Crystal & Symmetry & Case & Method & Remark & Result \\
\hline
orthorhombic titanium silicide (TiSi) & No. 62 & P bound to the Si vacancy, P coordinated by 2 Si and 7 Ti, vacancy formation energy included, P referenced to P2 gas and removed Si to elemental Si & DFT-r2SCAN & not checked against measurements & solution energy E_sol excluding zero-point energy -1.46 eV; heat of solution with zero-point correction -1.42 eV \\
tetragonal Nb-Al compound NbAl3 & No. 139 & iridium-on-aluminum substitution (IrAl), lowest of the nonequivalent sites, elemental-reference or zero-vacancy-energy bounds for the rich limits, equilibrium with other compounds disregarded & PBEsol on r2SCAN geometries & not checked against measurements & dissolution energy of Ir from bulk Ir (Nb-rich) -0.40 eV; dissolution energy of Ir from bulk Ir (Al-rich) 0.16 eV \\
Ta4N3 & I4/mmm & interstitial Pt, vacancy-ordered rock-salt structure & DFT-r2SCAN & not checked against measurements; the ideal crystal is unstable in this method & heat of solution of Pt from bulk platinum 4.64 eV \\
a-GeO2 & - & one Ar atom, energetically preferred site in one glass model, centered 3.15 Å from the nearest atom of the unperturbed network, closest approach Ar–O at 3.17 Å & PBE0-D3(BJ) on r2SCAN+rVV10 geometries & not checked against measurements; a learned potential made the glass & solution energy E_sol (gas-phase reference, negative = bound) -0.21 eV \\